Calculated properties

aluminium nitride, germanium atom occupying an aluminum lattice site neighboring a hafnium atom occupying an aluminum lattice site, charge +1, spin 1/2, about C1 symmetry, nucleus: N with 3 Al at 1.89 to 1.92 Å and 1 Ge at 1.91 Å, 1.91 Å from the atom with the most spin by DFT-HSE06 (remark: this charge is never the stable one) -> ¹⁴N isotropic hyperfine coupling constant 45.7 MHz, dipolar hyperfine coupling T of ¹⁴N (A∥ = A_iso + 2T) 4.59 MHz, quadrupolar coupling constant CQ for nitrogen-14 1.78 MHz, EFG asymmetry (Vxx − Vyy)/Vzz 0.18, N↑ − N↓ in the atom's Voronoi cell 0.102 electrons, s-orbital spin population in the atom's PAW sphere 0.015 electrons
h-boron nitride in No. 194, magnesium atom occupying a boron lattice site neighboring an oxygen atom occupying a nitrogen lattice site, at the measured lattice, charge -1, spin 1/2, about Cs symmetry, nucleus: N with 2 B at 1.38 to 1.39 Å and 1 Mg at 1.92 Å, 3.93 Å from the atom with the most spin, mean of 2 alike by DD-PBE0 on HSE06 geometries -> ¹⁴N isotropic hyperfine coupling constant 1.00 MHz, dipolar hyperfine coupling T of ¹⁴N (A∥ = A_iso + 2T) 0.20 MHz, quadrupolar coupling constant CQ for nitrogen-14 -3.01 MHz, N↑ − N↓ in the atom's Voronoi cell 0.002 electrons